First-principles data

Calculations on the (0001) surface of 4H-germanium (6.7 Å film with H-terminated surfaces) with GGA-PBE yield a surface energy referenced to the bulk and molecular H2 of 0.271 J/m².

With AM05, we obtain for the (001) surface of silicon (Si) (15.0 Å film with H-terminated surfaces) (remark: doubtful: it includes the strain energy of another functional's geometry) a surface energy referenced to the bulk and molecular H2 of 0.493 J/m².

With SevenNet-0 (machine-learned potential), we obtain for the (10-10) surface of 4H-silicon carbide (10.7 Å film with H-terminated surfaces) a surface energy referenced to the bulk and molecular H2 of -0.163 J/m².

Calculations on the (010) surface of SiSn [Imm2] (3.7 Å film, hydrogen-capped) with GGA-PBE yield a surface energy referenced to the bulk and molecular H2 of 0.187 J/m².

Calculations on the (010) surface of SiGe [Pmm2] (21.8 Å film, hydrogen-capped) with SevenNet-l3i5 (machine-learned potential) yield a surface energy referenced to the bulk and molecular H2 of 0.295 J/m².

Calculations on the (100) surface of Ge3Si2Sn [No. 119] (4.1 Å film with H-terminated surfaces) with GGA-PBEsol yield a surface energy referenced to the bulk and molecular H2 of 0.290 J/m².

With vdW-DF, we obtain for the (10-10) surface of lonsdaleite (carbon) [No. 194] (8.7 Å film with H-terminated surfaces) (remark: doubtful: it includes the strain energy of another functional's geometry) a surface energy referenced to the bulk and molecular H2 of -0.436 J/m².

Calculations on the (001) surface of alpha-Sn [Fd-3m] (8.3 Å film, hydrogen-capped) with GGA-PBE yield a surface energy referenced to the bulk and molecular H2 of 0.640 J/m².

Calculations on the (100) surface of Ge3Si [No. 12] (13.0 Å film with H-terminated surfaces) with GGA-PBEsol yield a surface energy referenced to the bulk and molecular H2 of 0.317 J/m².

Calculations on the (110) surface of Ge3Sn [No. 12] (11.9 Å film with H-terminated surfaces) with GGA-PBEsol yield a surface energy referenced to the bulk and molecular H2 of 0.395 J/m².

With optB86b-vdW, we obtain for the (11-20) surface of GeSiSn2 [No. 160] (4.3 Å film with H-terminated surfaces) (remark: doubtful: it includes the strain energy of another functional's geometry) a surface energy referenced to the bulk and molecular H2 of 0.502 J/m².

With PW91, we obtain for the (110) surface of Ge2Si3 [No. 12] (7.7 Å film with H-terminated surfaces) (remark: doubtful: it includes the strain energy of another functional's geometry) a surface energy referenced to the bulk and molecular H2 of 0.247 J/m².

Calculations on the (100) surface of Ge2Sn [No. 12] (6.3 Å film with H-terminated surfaces) with GGA-PBEsol yield a surface energy referenced to the bulk and molecular H2 of 0.441 J/m².

With r²SCAN, we obtain for the (100) surface of Si2Sn [No. 74] (8.1 Å film with H-terminated surfaces) a surface energy referenced to the bulk and molecular H2 of 0.116 J/m².